15R-zinc(II) sulfide in R3m (-3% (0001) biaxial strain) was studied in DFT (PBE), where its hole eff. mass (directional harmonic avg.) equals 0.430 m_0, its elastic strain energy equals 18.01 meV atom⁻¹ and its average in-plane normal stress (+ tensile, − compressive) equals -4.772 GPa. Measurements on unstrained ZnS (phase not stated) find a hole mass of 0.58 m_e (300 K, zincblende and wurtzite not distinguished).
Within DFT (PBEsol), Al$_{4}$PAs$_{2}$Sb in Cm is found to have an isotropic aggregate V$_{P}$ of 5.755 km/s, a polycrystalline transverse sound velocity of 3.227 km/s and a Debye temperature from elastic constants of 372.5 K.
NbMoCN in P3m1 (+0.5% uniaxial strain along [0001]) was studied in PET-MAD-S 1.6 (machine-learned potential), where its mean atomic volume equals 11 Å3/atom.
ReMo3Se8 in Imm2 was studied in DFT-LDA (remark: doubtful: it includes the strain energy of another functional's geometry), where its formation energy from the elements equals -0.6 eV atom⁻¹.
YbSi in Cmcm (+0.8% strain applied along the [100] axis) was studied in DFT (PBEsol), where its mean atomic volume equals 22 Å3/atom.
GaAlP$_{2}$ in Cm (Cm-type order, 50% pairs of dissimilar atoms) was studied in MACE-MPA-0+D3(BJ) (machine-learned potential), where its formation energy from the elements equals -0.5 eV atom⁻¹.
Within PBE+D3(BJ), In$_{3}$GaTeSe$_{3}$ in Cm (+2% strain applied along the [001] axis) is found to have a maximum first-shell Ga–neighbour separation r$_{max}$ of 2.680 Å and a mean strain normal to the load axis of -0.579 %.
Within DFT (PBEsol), ZrSiC$_{2}$ in R3m (remark: doubtful) is found to have a static dielectric constant κ of 21.
ScGaAlN$_{3}$ in I4mm (-1% (001) biaxial strain) was studied in revPBE, where its mean atomic volume equals 10 Å3/atom.
BiPTa2O4S4 in Cm was studied in DFT (PBEsol), where its density equals 5.807 g/cm^3, its avg. NN distance r$_{NN}$ equals 2.052 Å, its unit-cell parameter a equals 11.19 Å, its cell length b equals 6.682 Å, its c-axis lattice parameter equals 6.990 Å and its interaxial angle β in the conventional cell equals 119.7 deg.
Within DFT (PBEsol), CdMn$_{2}$ZnTe$_{4}$ in Cm (-2% (001) biaxial strain) is found to have a maximum first-shell Cd–neighbour separation r$_{max}$ of 2.810 Å and a (001) out-of-plane strain of 2.338 %.
Within DFT (PBEsol), HfZrTi$_{2}$Se$_{8}$ in C222 (remark: without LO-TO splitting) is found to have a highest-frequency Γ mode without LO–TO splitting of 266 1/cm.